With r2SCAN meta-GGA, we obtain for La4O4Se2S in Amm2 a r2SCAN band gap before spin-orbit correction of 1.96 eV.